Simulation summary

Task: estimate the r²SCAN+rVV10 result for Mg8Hg2AlMoTe12 [P1].
Answer: ΔEf -0.6 eV atom⁻¹

Q: What does r²SCAN give for half-Heusler MgPtSb?
A: The shear modulus μ is 40 GPa and the elastic modulus (E) is 106 GPa.

Q: What does r²SCAN give for the Ta9Au2(001) surface [#139]?
A: The surface energy σ is 1.7 J m-2.

Q: What does r²SCAN give for KBC6H2 [#12]?
A: The ECS flatness is 1.07.

Q: What does HSE06 give for Li2Ag8Be5Ge4SiS20 [#5]?
A: The calculated E_gap is 3.0 eV.

Task: estimate the r²SCAN result for Ta5ReSi2 [#115].
Answer: total magnetic moment per atom 0.0 μB/atom

Q: What does r²SCAN+rVV10 give for CuAlSi2TeSe5 [#3]?
A: The total magnetic moment per atom is 0.0 μB/atom.

Task: estimate the r²SCAN+U result for CaNi3O6 [#176].
Answer: largest atom-resolved magnetic moment 1.67 μ_B, net magnetization 0.00 T and E(lowest non-FM order) − E(FM) -4 meV per magnetic atom

Task: estimate the HSE06 result for Mg23RuMo8O48 [#1].
Answer: calculated E_gap 2.3 eV

Task: estimate the r²SCAN result for 5H-BaIrO3 [#12].
Answer: largest atom-resolved magnetic moment 0.62 μ_B, net magnetization 0.17 T, abs(P(EF)) 81 % and E(lowest non-FM order) − E(FM) 5 meV per magnetic atom
In experiments on BaIrO3 (9R, C2/m), the saturation moment per atom is 0.006 μB (single crystal, weak ferromagnetism, approximate, below Tc).

Q: What does r²SCAN+rVV10 give for Hg3CdTe4 [#215]?
A: The bulk elastic modulus is 43 GPa.

Q: What does the study of doping limits (r²SCAN, against HSE06's band edges) give for Ir2(SO4)3 [#148]?
A: The p-type pinning energy relative to the VBM is -1.44 eV.

Task: estimate the r²SCAN result for W8ReAl2Si6 [#107].
Answer: ΔEf -0.2 eV atom⁻¹

Q: What does r²SCAN+U give for the CuAl2O4(110) surface [#91]?
A: The surface energy σ is 1.4 J m-2.

Q: What does r²SCAN give for neutral V_{S} in Dy4HgS2 [#63] (S-rich)?
A: The formation energy is 5.0 eV.

Q: What does r²SCAN give for Ba2LaZr3AsO8 [#51]?
A: The ΔEf is -3.3 eV atom⁻¹.

Task: estimate the r²SCAN result for the TiTaMo4(131) surface [#65].
Answer: E_vac − EF 4.6 eV

Q: What does r²SCAN give for the MgZrAs2(01-11) surface [#164]?
A: The E_vac − EF is 4.0 eV.

Task: estimate the QSGW with the vertex result for gahnite (ZnAl2O4).
Answer: vertex-corrected QSGW band gap 8.07 eV and Eg^dir (QSGW + vertex) 8.07 eV

Q: What does PBEsol give for Hf3Ti2N6 [#166]?
A: The ΔEf is -1.7 eV atom⁻¹.

Task: estimate the r²SCAN result for the ReCo(10-10) surface [#187].
Answer: surface energy σ 2.9 J m-2

Task: estimate the r²SCAN result for Y4Ge2N [I4/mmm].
Answer: calculated density 5.35 g cm⁻³, energy relative to competing phases 100 meV atom⁻¹, atomization energy per atom 5.30 eV atom⁻¹ and density of states at the Fermi level 0.70 per eV per atom

Task: estimate the HSE06 result for Pb5O8 [R-3m].
Answer: average volume per atom 17 A^3/atom

Task: estimate the r²SCAN+rVV10 result for KLuO2 [#194].
Answer: calculated density 6.77 g cm⁻³, energy relative to competing phases -174 meV atom⁻¹ and atomization energy per atom 5.85 eV atom⁻¹